{"compound": "AgZrF6", "space_group": "P-1", "method": "DFT (r2SCAN)", "electron density of states mass [m_e]": 19, "effective density of conduction states at 300 K [per cm³]": 2e+21, "distance to the next conduction band of its spin [eV]": 4.59, "hole mass [m_e]": 11, "hole density of states mass [m_e]": 11, "effective density of valence states at 300 K [per cm³]": 9.2e+20}
{"compound": "RaPtPoO6", "space_group": "P312", "method": "DFT (r2SCAN)", "mean electron effective mass [m_e]": 1.20}